Simulation summary

Crystal & Symmetry & Theory & Result \\
\hline
PtPd$_2$Rh & P6$_3$/mmc & r2SCAN & states at Fermi level with spin-orbit coupling 1.33 per eV per atom \\
IrCoFe & I4mm & r2SCAN & states at Fermi level with spin-orbit coupling 0.55 per eV per atom; cohesive energy with spin-orbit coupling 5.32 eV/atom \\
YbSe$_4$Cl$_6$ & P-1 & r2SCAN+rVV10 & states at Fermi level with spin-orbit coupling 0.47 per eV per atom \\
Al$_2$AgIr$_2$FeTi$_2$ & P-4m2 & r2SCAN & states at Fermi level with spin-orbit coupling 0.44 per eV per atom \\
Tb$_9$Sb$_5$O$_5$ & P4/n & r2SCAN & states at Fermi level with spin-orbit coupling 0.23 per eV per atom \\
PuCrNa$_2$Se$_4$ & P2/m & r2SCAN & states at Fermi level with spin-orbit coupling 0.16 per eV per atom \\
NiHfON & P21/m & r2SCAN & states at Fermi level with spin-orbit coupling 0.24 per eV per atom; cohesive energy with spin-orbit coupling 6.04 eV/atom \\
UPaAs$_4$ & P4mm & r2SCAN & states at Fermi level with spin-orbit coupling 0.55 per eV per atom \\
AcPbO & P4/nmm & r2SCAN+rVV10 & states at Fermi level with spin-orbit coupling 0.26 per eV per atom \\
RhNiHf$_2$ & P2$_1$/m & r2SCAN & states at Fermi level with spin-orbit coupling 0.60 per eV per atom; cohesive energy with spin-orbit coupling 6.17 eV/atom \\
TaZrTe$_4$ & P-3m1 & r2SCAN+rVV10 & states at Fermi level with spin-orbit coupling 0.58 per eV per atom \\
TaMoRuPt & Pmmm & r2SCAN & states at Fermi level with spin-orbit coupling 0.68 per eV per atom \\